DFT (r2SCAN) gives Fe2CoNiB4 [Cm] (remark: doubtful) a density of states N(E) averaged over approximately EF ± 0.4 eV of 0.385 states/eV per atom, a spin polarisation of the electronic states near the Fermi level of -9.40 %, a largest local magnetic moment (spin contribution) of 1.446 Bohr magnetons and an energy relative to the Amm2 ordering of -7.644 meV per atom.